Calculated properties

formula; symmetry; method; r2SCAN electron mean free path at room temperature [nm]
La4SiTe3; I4/mmm; phonons alone in r2SCAN, at 300 K; 8.3
KCu₂Te₂ (potassium copper telluride); I4/mmm, no. 139; phonons alone in r2SCAN, at 300 K; 8.1
B2 ScZn; Pm3̄m, no. 221; phonons alone in r2SCAN, at 300 K; 5.5
Sr-Au compound SrAu₅; P6/mmm, no. 191; phonons alone in r2SCAN, at 300 K; 8.9
LaRhH₃ (lanthanum rhodium hydride); Pm3̄m, no. 221; phonons alone in r2SCAN, at 300 K; 6.2
Sc2RuBe; P4/mmm; phonons alone in r2SCAN, at 300 K; 6.9
Sr2Pt2Cd; Immm; phonons alone in r2SCAN, at 300 K; 12.3
SrCu2Si; R-3m; phonons alone in r2SCAN, at 300 K; 11.8
ThCr2Si2-type BaRh2As2; I4/mmm; phonons alone in r2SCAN, at 300 K; 4.1
NaCl-type thorium nitride; -; phonons alone in r2SCAN, at 300 K; 4.6
K₂AcNb₃O₉ (potassium actinium niobium oxide); P4/mmm, no. 123; phonons alone in r2SCAN, at 300 K; 7.1
perovskite CaNiH₃; -; phonons alone in r2SCAN, at 300 K; 57.9
LaThP₂ (lanthanum thorium phosphide); R3̄m, no. 166; phonons alone in r2SCAN, at 300 K; 11.1
La-Pd-Pt compound LaPd₂Pt; P4/mmm, no. 123; phonons alone in r2SCAN, at 300 K; 22.3
NaCu₂Si (sodium copper silicide); R3̄m, no. 166; phonons alone in r2SCAN, at 300 K; 12.0
Sr₃Al₂Ge₂ (strontium aluminum germanide); Immm, no. 71; phonons alone in r2SCAN, at 300 K; 7.7
Zr-Ni-Be compound ZrNiBe₄; P6̄m2, no. 187; phonons alone in r2SCAN, at 300 K; 6.5
YbOs₂P₂ (ytterbium osmium phosphide); I4/mmm, no. 139; phonons alone in r2SCAN, at 300 K; 12.9
ScCoAl₄Si (scandium cobalt aluminum silicide); P4/mmm, no. 123; phonons alone in r2SCAN, at 300 K; 14.4
cubic Laves phase LaIr₂; -; phonons alone in r2SCAN, at 300 K; 6.4
RhTh₂N₂ (rhodium thorium nitride); I4/mmm, no. 139; phonons alone in r2SCAN, at 300 K; 12.9
Yb-Y-Sn compound YbYSn₄; Amm2, no. 38; phonons alone in r2SCAN, at 300 K; 5.3
ZrNbCAs; P3̄m1, no. 164; phonons alone in r2SCAN, at 300 K; 15.6
Hf₂GeTe₂; P3̄m1, no. 164; phonons alone in r2SCAN, at 300 K; 12.5
Li2MgZn; F-43m; phonons alone in r2SCAN, at 300 K; 11.3
Na-Pd-Sn compound NaPd₃Sn₂; P6mm, no. 183; phonons alone in r2SCAN, at 300 K; 6.2
SrBeSi (strontium beryllium silicide); P6̄m2, no. 187; phonons alone in r2SCAN, at 300 K; 7.5
Ca-Y-Cd-In compound CaYCdIn; F4̄3m, no. 216; phonons alone in r2SCAN, at 300 K; 11.7
CaIrGeH; P4/nmm, no. 129; phonons alone in r2SCAN, at 300 K; 10.8
KThPt2Sb2; P-3m1; phonons alone in r2SCAN, at 300 K; 6.5
Na₅CaO₂ (sodium calcium oxide); R3̄m, no. 166; phonons alone in r2SCAN, at 300 K; 33.6
NaCu₂P₂ (sodium copper phosphide); I4/mmm, no. 139; phonons alone in r2SCAN, at 300 K; 17.3